formula & space group & system & method & calculated energy band gap [eV] \\
\hline
Sc4IrNi2 & R-3m & (0001) surface, 21.5 Å film & HSE06 & 0.00 \\